{"compound": "W substituting for Cu at the Σ5 (210)[001] symmetric tilt grain boundary in fcc Cu", "system": "one W atom per 0.14 nm² of boundary, pulled along its normal at 0 K with the lateral lattice held, 30-site bicrystal 3.6 Å across at its narrowest with boundaries 12 Å apart, strain counted from the clean bicrystal's length", "method": "r²SCAN", "remark": "not fully relaxed", "radius of the largest void, to the nearest nucleus (at 27% strain) [Å]": 2.9, "largest lateral slip between neighbouring atoms (at 27% strain) [Å]": 0.1}